Simulation summary

gaseous Mo(CO)5(NMe3) (name: pentacarbonyl(trimethylamine)molybdenum) was studied in ωB97X-D3(BJ), where its shortest Mo–C bond length (central atom to ligand) equals 1.973 angstrom, its longest Mo–C distance from the central atom to a ligand equals 2.048 angstrom, its Mo–N separation equals 2.383 angstrom, its smallest C–Mo–C bond angle equals 88 degrees, its max. bond angle C-Mo-C equals 175 degrees and its smallest angle subtended at molybdenum by its carbon and nitrogen neighbours equals 91 degrees.